isolated Ru adatom on Cu(100) whose top layer contains Au at a fraction of 1/4 by r2SCAN+rVV10 (remark: the adatom is metastable, as it's lower once it enters or rearranges the surface; the added element's arrangement is assumed) -> energy change on exchange with a surface atom -0.584 eV
amorphous In-Ga oxide (In:Ga = 1:2), O atom (bonded to 2 In and 1 Ga; 3.19 Å from the defect) at an O vacancy (charge +2; the missing O was bonded to 4 In; nearest metals In at 2.0 Å, In at 2.2 Å, In at 2.5 Å, Ga at 3.2 Å and In at 3.5 Å) by LAK on r2SCAN geometries (remark: such values missed their lab check; a learned potential made the glass; includes a lasting rearrangement of the glass) -> quadrupole coupling C_Q of ¹⁷O 4.26 MHz
wurtzite GaN (P63mc), interstitial Ti, charge +3, spin 1/2, about Cs symmetry, nucleus: Ga with 4 N at 1.84 to 2.04 Å and 1 Ti at 2.51 Å, 2.51 Å from the atom with the most spin, mean of 2 alike by HSE06 -> quadrupole coupling eQVzz/h of ⁶⁹Ga -51.3 MHz, field-gradient asymmetry η 0.35, net spin on the atom (in its Voronoi cell) 0.005 electrons, net s spin on the atom (in its PAW sphere) -0.001 electrons, net d spin on the atom (in its PAW sphere) 0.003 electrons
wurtzite AlN doped with 16.7% In on the cation sites, (0001) film at +3% biaxial strain, one quasi-random Al40In8N48 cell by r2SCAN (remark: not checked against measurements) -> longitudinal sound speed along c at open circuit 9.01 km/s